Computed values

crystal; space group; system; functional; remark; result
gas-phase reaction BI2 → BI + I; -; -; ωB97M-V//PBE0-D3(BJ); not checked against measurements; "bond dissociation enthalpy at 298 K 189.7 kJ/mol; Gibbs energy of reaction at 298 K and 1 bar 158 kJ/mol; Gibbs energy of reaction at 500 K and 1 bar 137 kJ/mol; Gibbs energy of reaction at 700 K and 1 bar 115 kJ/mol"
reaction of adsorbed Al(CH3) with adsorbed H to form adsorbed Al and adsorbed CH4 on Al-terminated Al3Ta(110); -; -; harmonic transition-state theory on optB88-vdW//rev-vdW-DF2; "the same calculation in rev-vdW-DF2 missed its lab check on barriers; a lower minimum lies just before the saddle"; "log10 of the forward rate constant in s⁻¹ (200 °C, per site at unit coverages) -2.6; log10 of the forward rate constant in s⁻¹ (300 °C, per site at unit coverages) 0.0; log10 of the forward rate constant in s⁻¹ (400 °C, per site at unit coverages) 1.9"
amorphous InGaZnO4 with a low mass density of 4.75 g cm⁻³; -; "O atom (neighbours Ga at 1.85 Å (which has 4 O), Ga at 1.86 Å (4 O), Zn at 1.90 Å (3 O); 2.54 Å from the defect) at interstitial H (charge 0; as H on metal; nearest metals Zn at 1.7 Å, In at 2.6 Å, In at 2.8 Å, In at 3.0 Å and Ga at 3.2 Å)"; HSE06 on r2SCAN geometries; "a learned potential made the glass; the structure isn't a minimum in HSE06; this form is never the stable one in HSE06"; "isotropic ¹⁷O hyperfine coupling -17.4 MHz; principal ¹⁷O hyperfine value (smallest in size) -1.0 MHz; principal ¹⁷O hyperfine value (middle in size) -1.4 MHz; principal ¹⁷O hyperfine value (largest in size) -49.8 MHz"
β-Si3N4(0001) surface without terminating groups; -; etch step COF2(g) → COF (on 1 N and 1 Si) + F (on 1 Si) (COF2 breaking its C-F bond), 1.50 nm² supercell; r2SCAN+rVV10; "not checked against measurements; the surface is metastable, as it has a lower form"; reaction energy (from the separated reactants to the product) -6.26 eV
the gas-phase reaction As(SMe)3 → As(SMe)2 + SMe; -; -; a collision-limit estimate on ωB97M-V//PBE0-D3(BJ); not checked against measurements; "log10 of an upper bound on the high-pressure rate constant in s⁻¹ (200 °C) -6.9; log10 of an upper bound on the high-pressure rate constant in s⁻¹ (300 °C) -2.4; log10 of an upper bound on the high-pressure rate constant in s⁻¹ (400 °C) 0.8"
the reaction SiF3N(CH3)2* → SiF2N(CH3)2* + F* on Si-terminated C49-TiSi2(021) (axes a < c < b); -; -; RPBE//rev-vdW-DF2; DFT didn't follow the whole path; energy of the transition state relative to the gas-phase reactant 1.09 eV
GaN (space group P63mc) with 2.08% Be occupancy of the Ga sites (9.2×10²⁰ Be atoms per cm³); -; periodically repeated neutral dopants, lattice constants fixed at the undoped r2SCAN values, no SOC; HSE06 on r2SCAN geometries; not checked against measurements; dopant scattering potential for holes (rms matrix element times cell volume, between states 0.61 Å⁻¹ apart and 0.17 eV from the band edge) 30 eV Å³
amorphous Ta2O5 with 4.7 OH/nm²; -; "reaction O-H* + Hf(NMe2)4 → O-Hf(NMe2)3* + HNMe2 (Hf(NMe2)4 = tetrakis(dimethylamido)hafnium) at a full inhibitor layer of butylphosphonic acid (bound by BuPO3H2 + OH* → PC4H10O3* + H2O; 4.7 per nm²), less one molecule per cell,, 1.27 nm² surface unit cell"; HSE06-D3(BJ)//r2SCAN+rVV10; "not checked against measurements; a lower path may exist; from a constrained structure, not a true saddle; one patch of a glass that a learned potential made; the reference layer relaxed to a lower form; the slab has a lower form"; "transition-state energy (relative to the separated reactants) 4.09 eV; activation barrier (from the adsorbed state) 4.98 eV"
isolated neutral Na–Ta atom pair; -; lowest-energy state found, zero impact parameter, as a function of c.m. collision energy; scalar-relativistic LDA; not checked against measurements; "distance of closest approach (at 300 eV) 0.734 Å; distance of closest approach (at 1000 eV) 0.523 Å; distance of closest approach (at 3000 eV) 0.360 Å"
gaseous NbO2Br⁻; -; doublet, anion of: bromodioxoniobium; ωB97X-D3(BJ); -; "Hirshfeld charge on the Nb atom 0.48 e; Hirshfeld charge on each O atom -0.55 e; Hirshfeld charge on the Br atom -0.39 e; Hirshfeld spin population on the Nb atom 0.95; Hirshfeld spin population on each O atom 0.01; Hirshfeld spin population on the Br atom 0.02"
hydroxylated monoclinic ZrO2(-111) with 4.5 bridging OH nm⁻²; -; "H2O adsorbed on a full inhibitor layer of acetylacetone (enol) (bound by Hacac + OH* → C5H7O2* + H2O; 3.0 per nm²), 1.33 nm² surface unit cell"; ωB97M-V//r2SCAN+rVV10; r2SCAN+rVV10 missed its lab check on layers' densities and losses; molecular adsorption energy (negative if bound) -0.85 eV
dissociative electron capture by gaseous Si2H3 to give SiHSiH + H⁻; -; parent molecule: disilenyl radical; PBE0-D3(BJ)//ωB97X-D3(BJ); not checked against measurements; thermochemical threshold energy at 0 K 1.56 eV
clean (110) facet of W; -; "Mo(CO)6 adsorbed on a full inhibitor layer of 2,2,6,6-tetramethyl-3,5-heptanedione (enol) (bound by Hthd → C11H19O2* + ½ H2; 1.3 per nm²), 1.48 nm² surface unit cell"; r2SCAN+rVV10; "not checked against measurements; it binds more strongly between the inhibitors; its electronic state is in doubt"; molecular adsorption energy (negative if bound) -0.53 eV
reaction Ni(iPr-dad)2(g) + 1/2 Si2H6(g) → NiSi(s) + 10/3 CH3CHCH2(g) + 2 CH3CN(g) + 2 HCN(g) + 7/2 H2(g); -; iPr-dad: 1,4-diisopropyl-1,4-diazabutadiene; rev-vdW-DF2; this method missed its lab check, putting depositions too far uphill; "electronic reaction energy 5.65 eV; reaction free energy with each gas at 1 bar (200 °C) -2.55 eV; reaction free energy with each gas at 1 bar (300 °C) -4.03 eV; reaction free energy with each gas at 1 bar (400 °C) -5.52 eV"
lone ruthenium adatom on suspended monolayer 1H-MoS2 with one Mo and three of its coordinating S atoms missing, cut from the upper surface; -; -; RPBE on r2SCAN+rVV10 geometries; the same calculation in r2SCAN+rVV10 missed its lab check; "binding energy (at its deepest site, against the free atom, positive if bound) 6.72 eV; energy relative to the free atom (at the transition state for passing through) -5.77 eV; energy relative to an adatom on the pristine sheet (at its deepest site) -4.46 eV; energy relative to an adatom on the pristine sheet (at the transition state for passing through) -3.51 eV"
lone Sn ad-atom on Mo(110); -; -; r2SCAN+rVV10; -; "distance to the nearest Mo atom (at the easiest hop's saddle) 2.74 Å; height above the clean surface's outermost atom (at the easiest hop's saddle) 2.30 Å; Bader charge (at the easiest hop's saddle) -0.05 e; magnitude of its Hirshfeld spin moment (at the easiest hop's saddle) 0.00 μB"
wurtzite gallium(III) nitride; -; complex formed by an aluminum atom occupying a gallium lattice site and the nitrogen self-interstitial (Al_Ga–N_i), charge +1, spin 1, about Cs symmetry, nucleus: Ga with 4 N at 1.92 to 1.95 Å, 5.44 Å from the atom with the most spin, mean of 2 alike; r2SCAN on HSE06 geometries; -; "quadrupole coupling eQVzz/h of ⁶⁹Ga -6.58 MHz; net spin on the atom (in its Voronoi cell) 0.004 electrons"
conversion of adsorbed cyclic CCCCHCHCH into adsorbed CCHCHCHCC on Al3Ti(110) with Al termination; -; -; RPBE//rev-vdW-DF2; not checked against measurements; reaction energy (each species adsorbed separately) 0.92 eV
α-aluminum oxide; -; nitrogen atom occupying an oxygen lattice site (NO), q = +5, N relaxed into a vacancy–N_i-like complex, phonon–electron scattering omitted, n_def = 1 × 10^20 cm^-3; r2SCAN + T-matrix and Boltzmann transport; "this method missed its lab check on dopants that give free carriers; the defect's scattering is probably a little low"; "mean phonon-defect scattering rate (2 THz) 3.4 ns⁻¹; mean phonon-defect scattering rate (3 THz) 18 ns⁻¹; mean phonon-defect scattering rate (4 THz) 76 ns⁻¹; mean phonon-defect scattering rate (6 THz) 370 ns⁻¹; mean phonon-defect scattering rate (8 THz) 350 ns⁻¹; mean phonon-defect scattering rate (12 THz) 330 ns⁻¹"
amorphous SiO2 with an OH coverage of 4.1 nm⁻²; -; "etch step (*O)Si(OH)3 + H2O(g) → *OH + Si(OH)4(g) (H2O breaking the last Si-O back bond; once the site has reacted with 1 H2O), starting geometry around one Si atom: Si-O bonds of 1.61, 1.62, 1.63 and 1.64 Å, in a cell of 1.45 nm²"; r2SCAN+rVV10; "this method missed its lab check on barriers; a higher saddle may lie on the way; one patch of a glass that a learned potential made; one site of one small amorphous model; the surface is metastable, as it has a lower form"; "activation barrier (from the adsorbed state) 1.62 eV; transition-state energy (relative to the separated reactants) 0.83 eV; reverse barrier (from the adsorbed products) 1.27 eV; overall barrier (largest rise from any state to a later one, desorption included) 1.67 eV"
Al_Ru in Ru(0001)/a-SiO2/Ru(0001) (O excess of 1.1 nm⁻²); -; outermost electrode layer at interface 1, site coordinated by 1 O + 9 Ru, 10.5×10¹³ cm⁻²; HSE06; "one site in one model; run without spin"; Bader charge of the Al atom 1.87 e
niobium disilicide; P6422; (10-12) surface, outer planes as cut: NbSi/Nb/NbSi/Si at depths of 0.0/0.5/0.9/1.3 Å; optB88-vdW//rev-vdW-DF2; not checked against measurements; surface energy (at mid-range chemical potentials) 2.72 J/m2
bare monoclinic-phase HfO2 (-111) substrate; -; "C atom (bonded to 3 H and N; one of 4 alike) of intact adsorbed Hf(NEtMe)4, at a coverage of 0.76/nm²"; r2SCAN+rVV10; -; "shortest bond length C-H 1.09 Å; longest bond length C-H 1.10 Å; bond length C-N 1.47 Å; height above the adsorbate-free surface's top heavy atom 1.7 Å"
gas-phase electron-impact dissociative ionization e + SiCl(OSiH3) → Si(OSiH3)⁺ + Cl + 2e; -; -; CCSD(T)//ωB97X-D3(BJ); not checked against measurements; thermochemical threshold energy at 0 K 10.86 eV